{"formula": "Nb(110) with 0.8 F per nm² on its terrace", "case": "etch step *NbO + *F → NbOF(g) (the Nb is an adatom, and takes F from the terrace), 1.23 nm² cell", "xc": "rev-vdW-DF2//r²SCAN+rVV10", "remark": "not checked against measurements; its electronic state is in doubt; the open-shell product is less sure", "reaction energy to the separated products [eV]": 5.04}
{"formula": "reaction Ta((CH3)3CN)(N(CH3)2)2(NH3)* → Ta((CH3)3CN)(HN(CH3)2)(N(CH3)2)(NH2)* on N-terminated ε-TaN(10-11)", "xc": "RPBE//rev-vdW-DF2", "remark": "this method puts whole depositions too far uphill", "reaction energy E_rxn, non-interacting separate adsorbates [eV]": -0.06}